YScAu2Cd2 in P4/mmm, No. 123, +3% biaxial strain parallel to (110), zero out-of-plane strain; DFT (r2SCAN); mean NN distance: 3.028 angstrom; minimum first-shell distance around Au: 3.003 angstrom; maximum first-shell Au–neighbour separation r_max: 3.739 angstrom
Y4Sb3S in Pmm2, on the lattice of Y4Sb3Se; DFT (r2SCAN); mean NN distance: 3.055 angstrom; average distance from the S site to its 6 nearest neighbors: 3.038 angstrom
PtZn in Pmmn, No. 59, same cell size and shape as PtAg; DFT-PBEsol; mean NN distance: 2.636 angstrom; average distance from the Zn site to its 12 nearest neighbors: 2.819 angstrom
FeAuBi4 in P2/m, No. 10, same cell size and shape as FeAuSb4; DFT-PBEsol; mean NN distance: 2.525 angstrom; average distance from the Bi site to its first coordination shell: 2.644 angstrom